An In atom (bonded to 5 O; 3.84 Å from the defect) at interstitial H (charge -1; as H on metal; nearest metals Zn at 1.7 Å, In at 2.0 Å, Ga at 2.9 Å, Zn at 2.9 Å and Zn at 3.2 Å) in amorphous multicomponent oxide with In, Ga and Zn cations in a mole ratio of 3:1:2 was studied in LAK on r2SCAN geometries (remark: such values missed their lab check, which had only other elements; a learned potential made the glass; usually not the lowest form at this charge), where its ¹¹⁵In nuclear quadrupole coupling constant (C_Q) equals -209 MHz. Within r2SCAN+rVV10//rev-vdW-DF2, the reaction CH2CO* → CH2C* + O* on Cu(111) (remark: not checked against measurements) is found to have a ΔrE for separately adsorbed species of 0.20 eV. Within rev-vdW-DF2//r2SCAN+rVV10, Cl2 on hydroxylated rutile SnO2(110) (4.7 terminal OH, 4.7 bridging OH per nm²) (0.78 intact molecules per nm²) (remark: not checked against measurements; depends on the slab's thickness) is found to have an adsorption energy E_ads (negative = exothermic) of -0.37 eV. Within rev-vdW-DF2 on r2SCAN+rVV10 geometries, lone Co atom on a one-layer-thick, defect-free h-BN membrane without a substrate (remark: not checked against measurements; assumes that the spin changes freely) is found to have a through-sheet diffusion barrier from where the atom lands of 4.63 eV. A freestanding 1.13 nm (110) film of cobalt disilicide in Fm-3m (6-atomic-layer slab, ordered O adsorption on the top side at a coverage of 5 × 10¹⁴ atoms/cm²) was studied in RPBE on rescaled r2SCAN geometries (remark: not checked against measurements), where its surface binding energy per adsorbed O atom with respect to ½ O2 (negative if favourable, not ZPE-corrected) equals -3.28 eV. Within rev-vdW-DF2//r2SCAN+rVV10, the etch step *Al + *NH2 + HF(g) + HF(g) → *Al-F + HF(g) + NH3(g) (HF turning NH2 into NH3, with a second HF as the proton's relay) on (0001) surface of AlN with 3/4 of the first-layer aluminum atoms bonded to NH2 and 1/4 to NH3 (cell area 1.00 nm²) (remark: not checked against measurements; includes a rearrangement after desorption; the polar slab has an unscreened field) is found to have an E_des (both gaseous products together) of -1.24 eV. Within r²SCAN, an In atom (bonded to 6 O at 2.11 to 2.47 Å) in amorphous multicomponent oxide with In, Ga and Zn cations in a mole ratio of 4:1:1 (no defects, quench #1) (remark: such values missed their lab check, which had only other elements; a learned potential made the glass) is found to have a ¹¹⁵In nuclear quadrupole coupling constant (C_Q) of -182 MHz and an asymmetry parameter η of the electric field gradient tensor of 0.45. the isolated neutral Ca–Ti diatomic system (lowest electronic state found, relative to the separated-atom limit) was studied in scalar-relativistic Hartree-Fock (remark: not checked against measurements), where its E_int at R = 0.2 Å equals 8475.3 eV, its E_int at R = 0.25 Å equals 5376.1 eV, its E_int at R = 0.3 Å equals 3532.4 eV, its E_int at R = 0.35 Å equals 2414.4 eV, its E_int at R = 0.4 Å equals 1694.7 eV and its E_int at R = 0.45 Å equals 1224.0 eV. Within LDA on r2SCAN+rVV10 geometries, a free-standing (101) film of 5 cation layers cut from tetragonal (P42/nmc) ZrO2 (indexed on a 3.6 × 3.6 × 5.2 Å cell, with 2 H2O taken up on each face per 45 Å² cell) (remark: the same calculation in r2SCAN+rVV10 missed its lab check) is found to have a surface energy (mean of both faces, relative to the crystal and free H2O at 0 K) of 0.32 J/m^2 and an adsorption energy per H2O relative to the bare film (negative if favorable) of -1.554 eV. Within PBEsol, TiN(001)/m-ZrO2(010)/TiN(001) stack with an interstitial F (separation of 1.9 Å from the electrode's top atomic plane facing interface 1, areal concentration 9.2×10¹³ cm⁻²) (remark: one site in one model; the defect moves or rebonds away from this site; the oxide holds a little charge at the Fermi level; only its sign was checked against measurements) is found to have a change in electron barrier height, ΔΦB,n (positive = higher EWF) of 0.05 eV. In at the Ga position in gallium(III) phosphide (neutral defects, 1 × 10²⁰ cm⁻³, 300 K, RTA) was studied in HSE06 (partly with r2SCAN force constants) + T-matrix and Boltzmann transport (remark: the same calculation in r2SCAN missed its lab check), where its phonon frequency at 50% cumulative lattice thermal conductivity equals 1.7 THz and its phonon mean free path ℓ at which the normalised accumulated κ is 50% equals 610 nm. the aqueous cleavage of the Si-C bond of SiF3-CH3 (a cluster model of a low-k organosilicate) by OH⁻ (3 further explicit waters, etchant at 1 mol/L, associative path) was studied in LC-ωPBE-D3(BJ)/SMD//B3LYP-D4 (remark: this method missed its lab check), where its Gibbs free energy barrier at 25 °C (largest rise from the reactants or any preceding minimum) equals 138.6 kJ mol⁻¹ and its log₁₀(k_TST/s⁻¹) per bond (25 °C, [etchant] = 1 M) equals -11.5. Within ωB97X-D3(BJ), the transition state for the gas-phase protolysis reaction MoO2F2 + HI → MoO2FI + HF (singlet-state reaction) is found to have a r(H–F) for the bond being formed of 1.37 Å and a Mayer bond order of the developing hydrogen–fluorine bond of 0.22. Within transition-state theory on HSE06-D3(BJ)//r2SCAN+rVV10, the reaction NH2* + BuSH → SBu* + NH3 (BuSH = butanethiol) on amorphous Si3N4 with 4.3 NH2 and 4.3 NH per nm² (1.16 nm² cell, gas at 10 Pa) (remark: r2SCAN+rVV10 missed its lab check on sticking probabilities; its edge-sharing tetrahedra may be unusually reactive; one patch of a glass that a learned potential made; the slab has a lower form) is found to have a log10(net TOF / s⁻¹) at 150 °C, without competing reactions of -5.0, a log10(net TOF / s⁻¹) at 250 °C, without competing reactions of -4.4, a log10(net TOF / s⁻¹) at 350 °C, without competing reactions of -3.9 and a log10(net TOF / s⁻¹) at 450 °C, without competing reactions of -3.6. A freestanding 0.42 nm (100) film of titanium mononitride in Fm-3m (thickness 2 ML, temperature 300 K, current direction [011]) was studied in RPBE on rescaled r2SCAN geometries (remark: not checked against measurements), where its ballistic conductance per width G/W at -0.2 eV relative to the Fermi level equals 6.90 G₀/nm, its ballistic conductance per width G/W at -0.1 eV relative to the Fermi level equals 6.54 G₀/nm, its ballistic conductance per width G/W at +0.1 eV relative to the Fermi level equals 8.95 G₀/nm and its ballistic conductance per width G/W at +0.2 eV relative to the Fermi level equals 9.85 G₀/nm. Within ωB97M-V//ωB97X-D3(BJ), the gas-phase dissociation HSCH2CH2SH⁻ (in loosely held pieces) → CH2CH2SH + SH⁻ (parent molecule: 1,2-ethanedithiol) (remark: not checked against measurements; the ion is at best metastable) is found to have a dissociation energy at 0 K of 0.59 eV.